peretaite (CaSb4O4(SO4)2(OH)2·2H2O) by r2SCAN+rVV10 -> single-crystal elastic constant C44 29.7 GPa, single-crystal elastic constant C55 13.2 GPa, single-crystal elastic constant C66 13.7 GPa, single-crystal elastic constant C15 -3.9 GPa, single-crystal elastic constant C25 -2.9 GPa, single-crystal elastic constant C35 -6.5 GPa
Ag1 Ba1 S3 Y1 [C2/m] by r2SCAN+rVV10 -> single-crystal elastic constant C46 -2.7 GPa
Ta5Mo2 [C2/m] by DFT (r2SCAN) -> single-crystal elastic constant C46 8.6 GPa
Bi1 Ni1 O6 Sc2 [R3] by r2SCAN+U -> single-crystal elastic constant C11 264 GPa, single-crystal elastic constant C12 136 GPa, single-crystal elastic constant C13 111 GPa, single-crystal elastic constant C33 209 GPa, single-crystal elastic constant C44 69.4 GPa, single-crystal elastic constant C14 2.4 GPa
Ni1 Sc8 Zn2 [C2/m] by DFT (r2SCAN) -> single-crystal elastic constant C11 103 GPa, single-crystal elastic constant C12 54.4 GPa, single-crystal elastic constant C13 52.7 GPa, single-crystal elastic constant C22 109 GPa, single-crystal elastic constant C23 49.4 GPa, single-crystal elastic constant C33 106 GPa
C1 Hf1 Sn1 Zr1 [P-6m2] by DFT (r2SCAN) -> single-crystal elastic constant C11 251 GPa, single-crystal elastic constant C12 66.6 GPa, single-crystal elastic constant C13 97.8 GPa, single-crystal elastic constant C33 255 GPa, single-crystal elastic constant C44 98.5 GPa
Fe2CoGa [P4/mmm] by DFT (r2SCAN) -> single-crystal elastic constant C11 197 GPa, single-crystal elastic constant C12 145 GPa, single-crystal elastic constant C13 126 GPa, single-crystal elastic constant C33 241 GPa, single-crystal elastic constant C44 113 GPa, single-crystal elastic constant C66 132 GPa
Mn6 Pt1 Ru1 [P4/mmm] by DFT (r2SCAN) -> single-crystal elastic constant C11 188 GPa, single-crystal elastic constant C12 102 GPa, single-crystal elastic constant C13 95.3 GPa, single-crystal elastic constant C33 184 GPa, single-crystal elastic constant C44 117 GPa, single-crystal elastic constant C66 115 GPa
C3 Ni5 Tb2 [P4/mbm] by DFT (r2SCAN) -> single-crystal elastic constant C11 341 GPa, single-crystal elastic constant C12 144 GPa, single-crystal elastic constant C13 85.0 GPa, single-crystal elastic constant C33 261 GPa, single-crystal elastic constant C44 51.8 GPa, single-crystal elastic constant C66 88.6 GPa
Sn4Te3Se [Cmmm] by r2SCAN+rVV10 -> single-crystal elastic constant C44 18.3 GPa, single-crystal elastic constant C55 66.3 GPa, single-crystal elastic constant C66 18.1 GPa
Co3 La1 Si2 [P6/mmm] by DFT (r2SCAN) -> single-crystal elastic constant C11 280 GPa, single-crystal elastic constant C12 82.7 GPa, single-crystal elastic constant C13 111 GPa, single-crystal elastic constant C33 311 GPa, single-crystal elastic constant C44 103 GPa
Mg8AgIn2 [P4/mmm] by DFT (r2SCAN) -> single-crystal elastic constant C11 81.7 GPa, single-crystal elastic constant C12 20.2 GPa, single-crystal elastic constant C13 34.6 GPa, single-crystal elastic constant C33 64.4 GPa, single-crystal elastic constant C44 27.0 GPa, single-crystal elastic constant C66 19.4 GPa
Al2 Pt4 Y1 Zn1 [R-3m] by DFT (r2SCAN) -> single-crystal elastic constant C11 260 GPa, single-crystal elastic constant C12 132 GPa, single-crystal elastic constant C13 106 GPa, single-crystal elastic constant C33 167 GPa, single-crystal elastic constant C44 60.9 GPa, single-crystal elastic constant C14 -9.2 GPa
Mg4IrAu2 [R-3m] by DFT (r2SCAN) -> single-crystal elastic constant C11 145 GPa, single-crystal elastic constant C12 69.3 GPa, single-crystal elastic constant C13 54.8 GPa, single-crystal elastic constant C33 137 GPa, single-crystal elastic constant C44 37.8 GPa, single-crystal elastic constant C14 -5.7 GPa
Co2 Hf1 Mn1 [P4/mmm] by DFT (r2SCAN) -> single-crystal elastic constant C11 290 GPa, single-crystal elastic constant C12 86.4 GPa, single-crystal elastic constant C13 115 GPa, single-crystal elastic constant C33 278 GPa, single-crystal elastic constant C44 117 GPa, single-crystal elastic constant C66 83.0 GPa
Au1 I4 Na1 O12 [P1] by DFT (r2SCAN) -> single-crystal elastic constant C11 29.2 GPa, single-crystal elastic constant C12 8.9 GPa, single-crystal elastic constant C13 14.5 GPa, single-crystal elastic constant C22 52.2 GPa, single-crystal elastic constant C23 11.5 GPa, single-crystal elastic constant C33 71.0 GPa
As1 Na1 Zn1 [P4/nmm] by DFT (r2SCAN) -> single-crystal elastic constant C11 104 GPa, single-crystal elastic constant C12 15.5 GPa, single-crystal elastic constant C13 21.5 GPa, single-crystal elastic constant C33 71.7 GPa, single-crystal elastic constant C44 23.7 GPa, single-crystal elastic constant C66 14.6 GPa
Ba1 Fe1 O5 Sr2 [Immm] by r2SCAN+U -> single-crystal elastic constant C11 185 GPa, single-crystal elastic constant C12 60.5 GPa, single-crystal elastic constant C13 75.3 GPa, single-crystal elastic constant C22 198 GPa, single-crystal elastic constant C23 55.8 GPa, single-crystal elastic constant C33 204 GPa
Sc2Te3 [R-3c] by r2SCAN+rVV10 -> single-crystal elastic constant C11 82.3 GPa, single-crystal elastic constant C12 33.7 GPa, single-crystal elastic constant C13 41.1 GPa, single-crystal elastic constant C33 90.0 GPa, single-crystal elastic constant C44 34.1 GPa, single-crystal elastic constant C14 -6.3 GPa
Pd2 Pt3 [I4/mmm] by DFT (r2SCAN) -> single-crystal elastic constant C11 343 GPa, single-crystal elastic constant C12 157 GPa, single-crystal elastic constant C13 198 GPa, single-crystal elastic constant C33 279 GPa, single-crystal elastic constant C44 76.8 GPa, single-crystal elastic constant C66 40.5 GPa
Sr2Ga3Ge [Fmmm] by DFT (r2SCAN) -> single-crystal elastic constant C44 32.4 GPa, single-crystal elastic constant C55 56.6 GPa, single-crystal elastic constant C66 32.7 GPa
Lu1 O3 V1 [Pnma] by r2SCAN+U -> single-crystal elastic constant C11 368 GPa, single-crystal elastic constant C12 151 GPa, single-crystal elastic constant C13 158 GPa, single-crystal elastic constant C22 311 GPa, single-crystal elastic constant C23 122 GPa, single-crystal elastic constant C33 309 GPa
Li2CoGeS4 [Pc] by DFT (r2SCAN) -> single-crystal elastic constant C11 84.1 GPa, single-crystal elastic constant C12 25.8 GPa, single-crystal elastic constant C13 28.2 GPa, single-crystal elastic constant C22 78.8 GPa, single-crystal elastic constant C23 37.2 GPa, single-crystal elastic constant C33 64.9 GPa
Hf2FeNiBi2 [I-42d] by DFT (r2SCAN) -> single-crystal elastic constant C11 249 GPa, single-crystal elastic constant C12 70.4 GPa, single-crystal elastic constant C13 71.2 GPa, single-crystal elastic constant C33 252 GPa, single-crystal elastic constant C44 58.8 GPa, single-crystal elastic constant C66 56.5 GPa
As1 P4 Sn5 [Immm] by DFT (r2SCAN) -> single-crystal elastic constant C11 139 GPa, single-crystal elastic constant C12 35.3 GPa, single-crystal elastic constant C13 62.4 GPa, single-crystal elastic constant C22 172 GPa, single-crystal elastic constant C23 36.1 GPa, single-crystal elastic constant C33 137 GPa
In1 Th2 [I4/mcm] by DFT (r2SCAN) -> single-crystal elastic constant C11 103 GPa, single-crystal elastic constant C12 53.6 GPa, single-crystal elastic constant C13 52.8 GPa, single-crystal elastic constant C33 91.8 GPa, single-crystal elastic constant C44 36.5 GPa, single-crystal elastic constant C66 24.7 GPa
Mo1 Ta3 W1 [P-1] by DFT (r2SCAN) -> single-crystal elastic constant C11 340 GPa, single-crystal elastic constant C12 179 GPa, single-crystal elastic constant C13 182 GPa, single-crystal elastic constant C22 345 GPa, single-crystal elastic constant C23 185 GPa, single-crystal elastic constant C33 340 GPa
Nd7 Pt3 [P63mc] by DFT (r2SCAN) -> single-crystal elastic constant C11 83.8 GPa, single-crystal elastic constant C12 52.1 GPa, single-crystal elastic constant C13 40.2 GPa, single-crystal elastic constant C33 71.9 GPa, single-crystal elastic constant C44 16.0 GPa
Y6As3P2Se [C2/m] by DFT (r2SCAN) -> single-crystal elastic constant C46 -8.8 GPa
In3 La1 Mg1 Ni1 [Pmma] by DFT (r2SCAN) -> single-crystal elastic constant C44 50.3 GPa, single-crystal elastic constant C55 40.7 GPa, single-crystal elastic constant C66 62.9 GPa
C1 La1 O1 [C2/m] by DFT (r2SCAN) -> single-crystal elastic constant C44 7.5 GPa, single-crystal elastic constant C55 46.0 GPa, single-crystal elastic constant C66 41.7 GPa, single-crystal elastic constant C15 -2.1 GPa, single-crystal elastic constant C25 -17.4 GPa, single-crystal elastic constant C35 -20.1 GPa
Pr2Mn3Sb4S12 [P-1] by DFT (r2SCAN) -> single-crystal elastic constant C45 -4.2 GPa, single-crystal elastic constant C46 -2.2 GPa, single-crystal elastic constant C56 0.6 GPa